barium yttrium tantalate (Ba<sub>2</sub>YTaO<sub>6</sub>) [Fm-3m, cubic]
functional: r2SCAN meta-GGA
magnetic moment: 0.00 Bohr magnetons per atom

Ba(OH)<sub>2</sub>·H<sub>2</sub>O [Pm, monoclinic]
functional: HSE06 hybrid DFT
calculated energy band gap: 6.39 eV

Th2OCl [P-3m1]
functional: r2SCAN+rVV10
enthalpy of formation: -2.13 eV/atom

CeYb<sub>4</sub>O<sub>5</sub> [I4/m, tetragonal]
functional: r2SCAN meta-GGA
enthalpy of formation: -3.13 eV/atom

NiGaO(PO4) [C2/c]
functional: r2SCAN meta-GGA
modulus of elasticity in shear: 88 GPa
modulus of elasticity: 226 GPa

cobalt mononitride (CoN) [F-43m, cubic]
functional: r2SCAN meta-GGA
crystallographic density D<sub>x</sub>: 6.30 g/cm³
decomposition energy ΔE<sub>d</sub> (compound minus competing phases): 119 meV/atom
cohesive energy per atom: 4.65 eV/atom
D(E<sub>F</sub>): 0.47 per eV per atom

Ca<sub>2</sub>ZrN<sub>2</sub> [R-3m, rhombohedral]
functional: r2SCAN+rVV10
enthalpy of formation: -1.41 eV/atom

LiMg<sub>3</sub>Mn<sub>2</sub>H<sub>12</sub> [P-4m2, tetragonal]
functional: r2SCAN meta-GGA
magnetic moment: 0.17 Bohr magnetons per atom

K<sub>2</sub>MgGeS<sub>4</sub> [I-42m, tetragonal]
functional: r2SCAN+rVV10
enthalpy of formation: -1.25 eV/atom

TiNb<sub>2</sub>S<sub>6</sub> [Cm, monoclinic]
functional: optB86b-vdW
remark: the magnetic order is undecided
largest local moment: 0.31 Bohr magnetons
saturation magnetization: 0.11 T
magnitude of the spin polarisation P at the Fermi energy: 1 %
energy change from FM to the most stable non-FM ordering: 0.0 meV per magnetic atom

Fe<sub>3</sub>ZnH [Pm-3m, cubic]
functional: r2SCAN meta-GGA
mean atomic volume: 9.9 Å³ per atom

Li3Ag2F6 [P1]
functional: r2SCAN meta-GGA
crystallographic density D<sub>x</sub>: 4.35 g/cm³
decomposition energy ΔE<sub>d</sub> (compound minus competing phases): 73 meV/atom
cohesive energy per atom: 3.66 eV/atom